Simulation summary

one Au atom on free-standing monolayer 1H-MoS2 with O substituting both S atoms of one column was studied in rev-vdW-DF2 on r2SCAN+rVV10 geometries (remark: the same calculation in r2SCAN+rVV10 missed its lab check), where its energy at the penetration transition state, referenced to the free atom equals 4.75 eV and its energy of the penetration transition state referenced to the adatom on the pristine sheet equals 5.65 eV.

lone Ca atom on a substrate-free pristine 1T-PtSe2 single layer was studied in rev-vdW-DF2 on r2SCAN+rVV10 geometries (remark: the same calculation in r2SCAN+rVV10 missed its lab check; may not be converged), where its energy at the penetration transition state, referenced to the free atom equals -0.42 eV.